Q: What does transition-state theory on r²SCAN+rVV10 give for tris(acetylacetonato)ruthenium adsorbed on a full inhibitor layer of bis(dimethylamino)dimethylsilane (bound by SiMe2(NMe2)2 + H* → SiC4H12N* + C2H7N; 0.7 per nm²) on amorphous SiO2 with a methylated surface, used as a model of SiOCH, having 2.8 Si-CH3 and 1.4 OH per square nanometer (1.45 nm² cell) (remark: not checked against measurements; crowded by its periodic images; one patch of a glass that a learned potential made; the slab may have a lower form; with estimated vibrations)?
A: The Arrhenius activation energy of molecular desorption (250 °C) is 0.93 eV, the log10 of the prefactor of molecular desorption in s⁻¹ (250 °C) is 19.3, the log10 of the rate constant of molecular desorption in s⁻¹ (150 °C) is 8.1, the log10 of the rate constant of molecular desorption in s⁻¹ (250 °C) is 10.3 and the log10 of the rate constant of molecular desorption in s⁻¹ (350 °C) is 11.7.

Q: What does transition-state theory on HSE06-D3(BJ)//r²SCAN+rVV10 give for AsH3 adsorbed on a-Al2O3 with an OH site density of 7.2 sites/nm² (1.11 nm² cell) (remark: not checked against measurements; one patch of a glass that a learned potential made; the slab has a lower form)?
A: The Arrhenius activation energy of molecular desorption (250 °C) is 0.36 eV, the log10 of the rate constant of molecular desorption in s⁻¹ (150 °C) is 10.7, the log10 of the rate constant of molecular desorption in s⁻¹ (250 °C) is 11.5, the log10 of the rate constant of molecular desorption in s⁻¹ (350 °C) is 12.1 and the log10 of the rate constant of molecular desorption in s⁻¹ (450 °C) is 12.4.

Task: estimate the transition-state theory on HSE06-D3(BJ)//r²SCAN+rVV10 result for bis(cyclopentadienyl)dimethylhafnium adsorbed on a full inhibitor layer of acetylacetone (enol) (bound by Hacac + OH* → C5H7O2* + H2O; 3.3 per nm²), less one molecule per cell, on amorphous HfO2 with 6.7 OH per nm² (1.19 nm² cell) (remark: not checked against measurements; one patch of a glass that a learned potential made; with estimated vibrations).
Answer: Arrhenius activation energy of molecular desorption (250 °C) 0.58 eV, log10 of the rate constant of molecular desorption in s⁻¹ (150 °C) 10.9, log10 of the rate constant of molecular desorption in s⁻¹ (250 °C) 12.2 and log10 of the rate constant of molecular desorption in s⁻¹ (350 °C) 13.1

Q: What does transition-state theory on r²SCAN+rVV10 give for tetrakis(dimethylamido)zirconium adsorbed on clean (0001) surface of ruthenium (1.01 nm² cell) (remark: crowded by its periodic images)?
A: The Arrhenius activation energy of molecular desorption (250 °C) is 4.10 eV, the log10 of the prefactor of molecular desorption in s⁻¹ (250 °C) is 23.8, the log10 of the rate constant of molecular desorption in s⁻¹ (150 °C) is -25.0, the log10 of the rate constant of molecular desorption in s⁻¹ (250 °C) is -15.6, the log10 of the rate constant of molecular desorption in s⁻¹ (350 °C) is -9.3 and the log10 of the rate constant of molecular desorption in s⁻¹ (450 °C) is -4.8.

Task: estimate the transition-state theory on optB88-vdW//r²SCAN+rVV10 result for tricarbonyl(trimethylenemethane)ruthenium adsorbed on a full inhibitor layer of aniline (bound by aniline → C6H6N* + ½ H2; 2.0 per nm²), less one molecule per cell, on clean (110) surface of tungsten (1.48 nm² cell) (remark: not checked against measurements; the adsorbed molecule has taken so much charge that it has all but reacted; with estimated vibrations).
Answer: Arrhenius activation energy of molecular desorption (250 °C) 5.42 eV, log10 of the rate constant of molecular desorption in s⁻¹ (150 °C) -44.3, log10 of the rate constant of molecular desorption in s⁻¹ (250 °C) -31.9 and log10 of the rate constant of molecular desorption in s⁻¹ (350 °C) -23.5

Task: estimate the transition-state theory on HSE06-D3(BJ)//r²SCAN+rVV10 result for (cyclopentadienyl)tris(dimethylamido)hafnium adsorbed on a full inhibitor layer of benzotriazole (bound by benzotriazole + NH2* → C6H4N3* + NH3; 3.4 per nm²), less one molecule per cell, on amorphous Si3N4 surface with 4.3 NH2 nm⁻² and 4.3 NH nm⁻² (1.16 nm² cell) (remark: not checked against measurements; one patch of a glass that a learned potential made; the slab has a lower form; with estimated vibrations).
Answer: Arrhenius activation energy of molecular desorption (250 °C) 0.90 eV, log10 of the rate constant of molecular desorption in s⁻¹ (150 °C) 8.4, log10 of the rate constant of molecular desorption in s⁻¹ (250 °C) 10.4 and log10 of the rate constant of molecular desorption in s⁻¹ (350 °C) 11.8

Q: What does transition-state theory on rev-vdW-DF2//r²SCAN+rVV10 give for MoOF4 adsorbed on a full inhibitor layer of butanethiol (bound by BuSH → C4H9S* + ½ H2; 5.9 per nm²), less one molecule per cell, on clean (110) surface of molybdenum (1.54 nm² cell) (remark: not checked against measurements; it binds more strongly between the inhibitors; the adsorbed precursor is ionized, so this holds only at about one per cell; with estimated vibrations)?
A: The Arrhenius activation energy of molecular desorption (400 °C) is 1.08 eV, the log10 of the rate constant of molecular desorption in s⁻¹ (250 °C) is 5.5, the log10 of the rate constant of molecular desorption in s⁻¹ (400 °C) is 7.8 and the log10 of the rate constant of molecular desorption in s⁻¹ (550 °C) is 9.3.

Q: What does transition-state theory on optB88-vdW//r²SCAN+rVV10 give for bis(ethylcyclopentadienyl)ruthenium adsorbed on a full inhibitor layer of acetylacetone (enol) (bound by Hacac + OH* → C5H7O2* + H2O; 2.0 per nm²) on a-TiO2 with an OH site density of 4.1 sites/nm² (1.46 nm² cell) (remark: not checked against measurements; one patch of a glass that a learned potential made; with estimated vibrations)?
A: The Arrhenius activation energy of molecular desorption (250 °C) is 1.31 eV, the log10 of the rate constant of molecular desorption in s⁻¹ (150 °C) is 2.6, the log10 of the rate constant of molecular desorption in s⁻¹ (250 °C) is 5.6 and the log10 of the rate constant of molecular desorption in s⁻¹ (350 °C) is 7.6.